DFT results

At the r2SCAN+rVV10 level, a 4-atom Mn cluster on bare distorted cubic TaN(100) (lowest form found, unreacted with the surface) (remark: this method missed its lab check; rests on an intact structure that is metastable against reacting with the surface; the slab's magnetism may be an artefact; a soft, vacancy-free slab, unlike the real crystal) shows a binding energy per atom against isolated adatoms (positive if bound) of 0.60 eV, an energy to detach one atom as an isolated adatom of 0.62 eV, a binding energy per atom against free atoms (positive if bound) of 2.72 eV and an energy to split into adsorbed clusters of 2 and 2 atoms of 0.60 eV. At the r2SCAN+rVV10 level, a 2-atom In cluster on W(110) (lowest form found, unreacted with the surface) (remark: this method missed its lab check) shows a binding energy per atom against isolated adatoms (positive if bound) of 0.10 eV, an energy to detach one atom as an isolated adatom of 0.21 eV and a binding energy per atom against free atoms (positive if bound) of 3.45 eV. At the RPBE level, Ir3/Ti(0001) (lowest form found, unreacted with the surface) (remark: the same calculation in r2SCAN+rVV10 missed its lab check; the slab's magnetism may be an artefact) shows a binding energy per atom against isolated adatoms (positive if bound) of -0.13 eV, an energy per atom relative to the bulk metal of -1.01 eV and a binding energy per atom against free atoms (positive if bound) of 7.54 eV. According to rev-vdW-DF2, a 6-atom Pt cluster on bare β-Si3N4(0001) (lowest form found, unreacted with the surface) (remark: the same calculation in r2SCAN+rVV10 missed its lab check; the surface is metastable, as it has a lower form; the flat form isn't level) has a binding energy per atom against isolated adatoms (positive if bound) of 0.00 eV, an energy to detach one atom as an isolated adatom of 0.02 eV, an energy per atom relative to the bulk metal of 0.37 eV, an energy to split into adsorbed clusters of 4 and 2 atoms of -0.57 eV and an energy to split into adsorbed clusters of 3 and 3 atoms of -1.21 eV.